Crystal; Case; Method; Result
gaseous Hf(OMe)4(NCMe)⁺; doublet, cation of: (acetonitrile)tetramethoxohafnium; ωB97X-D3(BJ); "maximum Hirshfeld α − β electron population of a single OMe ligand 0.94; Hirshfeld spin population on the acetonitrile ligand 0.00"
gaseous Hf(OMe)4(OH2)⁺; doublet, cation of: aquatetramethoxohafnium; ωB97X-D3(BJ); "maximum Hirshfeld α − β electron population of a single OMe ligand 0.94; Hirshfeld spin population on the aqua ligand 0.0"